Computed values

Sc2Nb2SnGe (Imma)
functional: DFT-PBEsol
remark: doubtful: the cell and its end members may not have kept one structure
enthalpy of mixing ΔH<sub>mix</sub> from the P4/nmm end members ScNbGe and ScNbSn: 22.97 meV/atom

tetragonal Ge<sub>3</sub>Nb<sub>4</sub>Sc<sub>4</sub>Sn (I4mm, tetragonal)
functional: PET-OMAD-S (machine-learned potential)
remark: doubtful: the cell and its end members may not have kept one structure
enthalpy of mixing ΔH<sub>mix</sub> from the P4/nmm end members ScNbGe and ScNbSn: 15.21 meV/atom